DFT results

α-cristobalite SiO2(101) with 4.9 single silanols per nm², etch step (*NH)2(*O)SiF + HF(g) + HF(g) → (*NH)2SiF2 + *OH + HF(g) (HF breaking the Si-O back bond, with a second HF as the proton's relay; NH in place of two of the site's O neighbours), 1.63 nm² cell by RPBE//r2SCAN+rVV10 (remark: not checked against measurements) => co-adsorption energy of both molecules before reaction (negative if bound) -0.76 eV, reaction energy (from the separated reactants to the separated products) 0.18 eV, reaction energy (from the separated reactants to the separated products, at the best site found) 0.09 eV, reaction energy (from the separated reactants to the adsorbed products, before desorption) -0.04 eV